Calculated properties

We ran LAK on r2SCAN geometries on GaP (F-43m) with Mg on 6.25% of the Ga sites (1.5×10²¹ cm⁻³) (periodic array of neutral dopants, at the undoped r2SCAN lattice, no spin-orbit coupling) (remark: not checked against measurements) and found that its distance of E_F below the VB edge is 0.281 eV and its Fermi level position below the conduction band minimum is 2.535 eV.